DFT results

[r²SCAN+rVV10] rhombohedral chromium germanium tritelluride(0001) [R-3, No. 148], terminated by 3 Te, with Ge beneath: cleavage energy = 19.5 meV Å⁻², isotropic part of the surface stress tensor (positive for tension) = 0.1 N/m
[r²SCAN+rVV10] rhombohedral SbSiTe3(0001) [R-3, No. 148], terminated by 3 Te, with Si beneath: cleavage energy = 18.1 meV Å⁻², isotropic part of the surface stress tensor (positive for tension) = 0.1 N/m
[r²SCAN+rVV10] monoclinic ZrIn2F6(001) [C2/m, No. 12], In-terminated, with 2 F beneath: cleavage energy = 15.0 meV Å⁻², isotropic part of the surface stress tensor (positive for tension) = 0.0 N/m
[r²SCAN+rVV10] TaNi2TeSe [Pnma], (001) surface, ending in TeSe over 2 Ni: cleavage energy = 24.8 meV Å⁻², isotropic part of the surface stress tensor (positive for tension) = 0.2 N/m
[r²SCAN+rVV10] tetragonal hafnium silicon telluride(001) [P4/nmm, No. 129], Te-terminated, with Hf beneath: cleavage energy = 28.6 meV Å⁻², isotropic part of the surface stress tensor (positive for tension) = 0.2 N/m
[r²SCAN+rVV10] AgScP2S6 [P-31c], (0001) surface, ending in 3 S over P: cleavage energy = 17.4 meV Å⁻², isotropic part of the surface stress tensor (positive for tension) = 0.0 N/m
[r²SCAN+rVV10] monoclinic CrMn2Se6(20-1) [C2/m, No. 12], terminated by 3 Se, with Mn2Cr beneath: cleavage energy = 22.5 meV Å⁻², isotropic part of the surface stress tensor (positive for tension) = 0.5 N/m
[r²SCAN+rVV10] orthorhombic InAsSe(001) [Pnma, No. 62], Se-terminated, with In beneath: cleavage energy = 24.1 meV Å⁻², isotropic part of the surface stress tensor (positive for tension) = 0.0 N/m